Computed values

formula  space group  method  remark  mixing enthalpy with respect to C2/m Ca2Mn3O8 and C2/m Ca2Ti3O8 [meV/atom]
Ca2Ti2MnO8  C2/m  HSE06  doubtful: it includes the strain energy of another functional's geometry  -6.543